Simulation summary

Task: estimate the HSE06 on r2SCAN geometries result for the recoil ejection of HfF4 from the surface of (001)-oriented fluorinated monoclinic HfO2 with 7.6 bridging F per nm², then modified by 0.9 exchanges per nm² of O for 2 F (HfF4 with its shared ligands kicked outward normal to the surface, its Hf bonded to 3 surface O atoms and its F atoms making 3 bonds to surface Hf, Hf 1.70 Å under the uppermost atom, 1.06 nm², 0 K) (remark: not checked against measurements).
Answer: unrelaxed binding energy of HfF4 (cost of removal as a neutral unit, all atoms fixed) 11.05 eV

Q: What does r2SCAN+rVV10 on r2SCAN geometries give for the recoil ejection of H from the surface of Si(110), with one H on each top Si atom, then modified (added HF: 0.8 per nm²) (kick along the outward normal to the H atom, which has 1 H-Si bond to the surface and lies 1.14 Å below the highest atom, 1.25 nm² cell at 0 K) (remark: the same calculation in r2SCAN missed its lab check on differences between elements' cohesive energies)?
A: The single-point removal energy of neutral H with no geometry optimization is 3.71 eV.

Task: estimate the PBEsol on r2SCAN geometries result for the recoil ejection of GeH2SiF3 from the surface of hydrogen-terminated Si0.5Ge0.5 (100)-(2×1) with singly capped dimer atoms, modified by adding 4.9 × 10¹⁴ cm⁻² of HF (COM kick to GeH2SiF3 along the outward normal, 1 Ge-Si bond to slab, group's Ge at depth 1.66 Å from topmost atom, A_cell = 1.22 nm², T = 0 K) (remark: not checked against measurements).
Answer: unrelaxed binding energy of GeH2SiF3 (cost of removal as a neutral unit, all atoms fixed) 2.89 eV

Q: What does DFT-r2SCAN give for the recoil ejection of AlF from the surface of fluorinated α-Al2O3(0001), with 15.3 bridging F per nm², then modified (O replaced by 2 F: 0.7 per nm²) (kick along the outward normal to the group AlF as a whole with ligands that it shared with its neighbours, which has 2 Al-O, 3 Al-F and 1 F-Al bonds to the surface and whose Al lies 3.50 Å below the highest atom, 1.37 nm² cell at 0 K) (remark: not checked against measurements)?
A: The unrelaxed binding energy of AlF (cost of removal as a neutral unit, all atoms fixed) is 14.65 eV.